H* on Mo(110) with 12.5 pre-adsorbed NH* per nm², surface cell area 1.12 nm²
functional: rev-vdW-DF2
d(H_ads–Mo_surf), shortest: 1.91 Å